Computed values

According to HSE06, KHg₂PSe₄ (I222, No. 23) has a mean electron mass of 0.15 m_e.

According to PBEsol, LaFe₂Si (P6₃/mmc, No. 194) has an elastic constant C13 of 49.89 GPa, an elastic constant C33 of 156.1 GPa, an elastic constant C44 of 24.15 GPa, a largest spin moment on one atom of 1.302 μB, a Poisson's ratio (Hill average) of 0.317 and a longitudinal speed of sound in a polycrystal of 5.190 km/s.